Computed values

formula & symmetry & case & theory & remark & specific surface energy [J m⁻²] \\
\hline
Zr$_{2}$Ti$_{2}$C$_{3}$(010) slab & No. 12 & 4.8 Å film & SevenNet-l3i5 (machine-learned potential) & - & 2.58 \\
SrAg$_{2}$Zn(11$\bar{2}$0) slab & No. 160 & 9.1 Å film & DFT-LDA & - & 1.12 \\
Nb4C2SiGe & P-6m2 & (11-20) surface, 4.8 Å film & r2SCAN+D3(BJ) & - & 2.72 \\
VRh(100) slab & No. 65 & 11.5 Å film & vdW-DF & doubtful: it includes the strain energy of another functional's geometry & 2.67 \\
Zr$_{8}$NO$_{2}$(10$\bar{1}$0) slab & No. 164 & 17.5 Å film & HSE & doubtful: it includes the strain energy of another functional's geometry & 1.56 \\
NaAlH4 & I41/a & (101) surface, 9.0 Å film & PET-OMAD-S (machine-learned potential) & - & 0.26 \\
NiFe2Se4 & C2/m & (110) surface, 9.9 Å film & GGA-PBEsol & - & 0.48 \\
Sr$_{2}$AgAl(010) slab & No. 11 & 7.0 Å film & vdW-DF3-opt2 & doubtful: it includes the strain energy of another functional's geometry & 0.67 \\